First-principles data

When a (100)-oriented slab of CaZn<sub>2</sub>Al<sub>2</sub> (about 8 Å thick) is calculated with PBEsol (remark: doubtful), the work function is 3.95 eV. When the (100) Mg<sub>2</sub>ZrRh surface (I4/mmm) (10.7 Å film) is calculated with PBEsol, the work function is 3.73 eV. We ran vdW-DF2 on the (100) LuZnSn<sub>2</sub> surface (P4/nmm) (4.3 Å film) and found that its work function is 4.35 eV. When the (001) Sc<sub>2</sub>Zr<sub>3</sub>Ni<sub>2</sub> surface (C2/m) (15.0 Å film) is calculated with HSE06, the work function is 3.17 eV. We ran PBEsol+SOC on a (010)-oriented slab of MgNi<sub>5</sub> (about 11 Å thick) and found that its work function is 4.91 eV. We ran HSE06 on the (11-20) Ti<sub>2</sub>NAs surface (R3m) (6.3 Å film) and found that its work function is 4.16 eV. When a neutral Pd vacancy in a sheet of PdGeSe4 (36-atom cell) is calculated with TASK, the work function is 5.93 eV. We ran PBEsol on the (010) MnFe<sub>3</sub>Co surface (Imm2) (3.5 Å film) and found that its work function is 4.76 eV. We ran r2SCAN on a (110)-oriented slab of ordered CaSnAs<sub>0.5</sub>P<sub>0.5</sub> (about 12 Å thick, with Sr for the outermost Ca) and found that its work function is 3.62 eV. We ran PBEsol on the (101) Ta<sub>4</sub>PtNi surface (P4/mcc) (5.9 Å film) and found that its work function is 4.40 eV. We ran LDA on the (0001) CrRh<sub>2</sub> surface (P6<sub>3</sub>/mmc) (6.4 Å film) (remark: doubtful) and found that its work function is 5.07 eV. When the (100) InNiO<sub>3</sub> surface (Pnma) (10.6 Å film) is calculated with r²SCAN+rVV10, the work function is 6.20 eV. When a Fe<sub>Pt</sub> center (site 2 of 2) in a sheet of HfPt<sub>3</sub>Se<sub>8</sub> (1 in 9) is calculated with HISS (remark: doubtful: this k-mesh is coarse for a metal), the work function is 6.07 eV. When the (100) CaIrSn surface (P4/nmm) (11.0 Å film) is calculated with PBEsol, the work function is 3.46 eV. We ran r²SCAN+D3(BJ) on the (111) Ti<sub>6</sub>Sn<sub>2</sub>O surface (Fm-3m) (9.5 Å film) and found that its work function is 4.28 eV. When the (110) Sc<sub>2</sub>RuNi surface (P4/mmm) (13.5 Å film) is calculated with BEEF-vdW, the work function is 4.07 eV. We ran LDA on the (11-20) Hf<sub>2</sub>ZrC<sub>2</sub>N surface (P3m1) (8.1 Å film) and found that its work function is 3.26 eV. When the (010) Ir<sub>3</sub>B<sub>2</sub> surface (Fdd2) (9.0 Å film) is calculated with r2SCAN, the work function is 5.20 eV. We ran PBEsol on the (11-20) BaInTeO<sub>6</sub> surface (P312) (10.9 Å film) and found that its work function is 7.11 eV. When the (10-10) La<sub>2</sub>PtAs<sub>2</sub> surface (P6<sub>3</sub>/mmc) (11.3 Å film) is calculated with HSE06, the work function is 3.20 eV. We ran rev-vdW-DF2 on a nanosheet of FeCoPBr (Pmm2) (2 layers) (remark: doubtful) and found that its work function is 3.58 eV. When the (010) surface of Y2NiGe (P21/m) (6.1 Å film) is calculated with r2SCAN, the work function is 3.30 eV. When the (100) AgIn<sub>8</sub> surface (I4/mmm) (9.8 Å film) is calculated with HSE06, the work function is 3.89 eV. We ran v2-sregTM on the (11-20) LaFeSi<sub>2</sub> surface (R-3m) (3.9 Å film) and found that its work function is 3.66 eV.